| Formula | Space group | Case | Theory | Remark | E_vac − E_VBM [eV] | observed |
|---|---|---|---|---|---|---|
| gadolinium disilicate (Gd2Si2O7) | P21/c, No. 14 | (010) face, 16.5 Å film | GGA-PBEsol | - | 6.1 | - |
| ordered Sn0.5Ge0.5Se | P21/c, No. 14 | two-dimensional (2D) nanosheet, 1 layer | HSE | - | 4.9 | - |
| Zr3S5Te | P31m, No. 157 | two-dimensional (2D) nanosheet, 2 layers | HISS | - | 6.8 | - |
| Pd2TeSe6 (11-20) | P-31m, No. 162 | 10.1 Å film | HSE12s | - | 5.4 | - |
| Ba2AuO2I (11-20) | R-3m, No. 166 | 10.8 Å film | HSE | - | 4.7 | - |
| NaCd4P3 | R-3m | (11-20) surface, 8.6 Å film | TM | - | 4.6 | - |
| MgSn7O8 | Amm2 | sheet, 1 layer | rev-vdW-DF2 | doubtful | 5.2 | - |
| CsPSSe2 (110) | Immm, No. 71 | 11.4 Å film | DFT-LDA | - | 4.9 | - |
| SiO2 | - | (10-11) film, about 14 Å thick, with S for the outermost O | WC | - | 6.2 | - |
| Zn3SeTe2 (10-10) | P63mc, No. 186 | 3.6 Å film | HSE | - | 5.9 | - |
| Li2PbO3 | C2/c | (010) surface, 9.3 Å film | HSE | - | 6.5 | - |
| SrScCuTe3 (110) | Cmcm, No. 63 | 8.0 Å film | r²SCAN | - | 4.7 | - |
| BeZnTe2 | - | thin film exposing the (010) face, about 8 Å thick ({11-20} on the underlying hexagonal axes), with Se for the outermost Te | HISS | - | 6.4 | - |
| SrH4N2 | I41/amd | (110) surface, 9.6 Å film | DFT-LDA | - | 4.2 | - |
| ordered Zr0.5Ti0.5NiGe (11-20) | R3m, No. 160 | 8.1 Å film | N12 | - | 3.5 | - |
| TiGeTe4 | - | two-dimensional (2D) nanosheet | r²SCAN | - | 4.8 | - |
| cadmium(II) selenide (CdSe) | P42/mnm, No. 136 | (001) face, 6.5 Å film | DFT-LDA | - | 5.7 | CdSe (P63mc): ionisation energy = 6.65 eV |
| TiVO4 (010) | Imm2, No. 44 | 5.6 Å film | HSEsol | - | 6.1 | - |
| InSnSe3 | P-31m, No. 162 | two-dimensional (2D) nanosheet, 2 layers | r2SCAN+rVV10 | - | 5.8 | - |
| ordered Sc0.5Al0.5N (11-20) | P3m1, No. 156 | 6.6 Å film | HSE | - | 5.2 | - |
| In3GaN2As2 | Cm | (010) surface, 5.7 Å film | GGA-PBEsol | - | 5.1 | - |
| caesium tetrachloroaluminate (CsAlCl4) | Pnma, No. 62 | (100) face, 11.6 Å film | r²SCAN | - | 7.4 | - |
| YTlGeBr6 (11-20) | P312, No. 149 | 14.4 Å film | GGA-PBEsol | - | 6.4 | - |
| K2AgAuS2 | C2/m | (100) surface, 12.1 Å film | HSE03 | - | 4.5 | - |